DFT results

At the r²SCAN with spin–orbit coupling level, C15H17N3O4 in P-1 shows a valence-band spin splitting of 0.00 meV, a valence-band linear Rashba/Dresselhaus spin-splitting coefficient of 0.00 eV Å, a SOC-induced conduction-band spin splitting of 0.00 meV and a spin-splitting strength α in the conduction band of 0.00 eV Å.
At the r²SCAN level, Ti4Rh5Pt4 in I4/m shows a shortest Ti–Rh distance of 2.58 angstrom and a shortest Ti–Pt distance of 2.66 angstrom.